optB86b-vdW run on ThOSe in P4/nmm finished: magnetic moment per atom = 0.00 μ_B/atom
r2SCAN meta-GGA run on YNi4Cu in P6/mmm finished: theoretical density = 7.97 g/cc, energy relative to the most stable decomposition products = 1 meV per atom, cohesive energy = 4.71 eV atom⁻¹, electronic DOS g(EF) = 0.66 per eV per atom
r2SCAN meta-GGA run on Mg3AlP3 in #160 finished: theoretical density = 2.12 g/cc, cohesive energy = 3.42 eV atom⁻¹
r2SCAN meta-GGA run on LuNi2Ge2 in #139, H_i center finished: H binding energy (one added atom) = -0.39 eV, change in cell volume induced by one extra hydrogen atom = 2.7 Å3, ΔM_tot of the cell on adding one H atom = 0.00 Bohr magnetons
r2SCAN meta-GGA run on Ca2YPd in #62 finished: magnetic moment per atom = 0.12 μ_B/atom
HSE with 33% exact exchange run on Li-doped CuInSe2 (10^18 cm⁻³) grown at 650 °C with an anion share of 1 and a Cu share of 0.75 finished: acceptor ionisation energy = 0.0386 eV, supersaturation in energy terms = -0.698 eV
r²SCAN, with faces that a learned potential relaxed and DFT didn't run on NdCuO2 in R-3m finished: E_f (5 nm NP, from slabs relaxed by MLIP, not DFT) = -2.309 eV atom⁻¹
r2SCAN meta-GGA run on Cs2Zn2O3 in #12 finished: calculated band gap = 2.33 eV